| compound | system | theory | remark | energy relative to 0.5 perovskite SrTiO3 + 0.5 perovskite CaTiO3 [meV per formula unit] |
|---|---|---|---|---|
| a (111) superlattice of perovskite SrTiO3 and CaTiO3 | 2 and 2 cation planes in turn, stress-free | DFT-PBEsol | not checked against measurements | 61.5 |
| perovskite SrTiO3 with 4 Ca for Sr in 8 formula units | one quasi-random cell, stress-free | DFT-PBEsol | not checked against measurements; the perovskite cell's tilts and polarity may come from its cation order | 51.1 |